DFT results

| crystal | symmetry | functional | V/N [Å3/atom] |
|---|---|---|---|
| monoclinic Ti2ZnGa3 | P2/m, monoclinic | DFT-HSE06 | 15.3 |
| rhombohedral Al9Ni4Pt2 | R3, rhombohedral | DFT-HSE06 | 14.4 |
| orthorhombic Lu3Ru2Ge3 | Cmcm, orthorhombic | DFT-r2SCAN | 18.9 |
| cubic Ni4AgS8 | F-43m, cubic | DFT-PBEsol | 16.9 |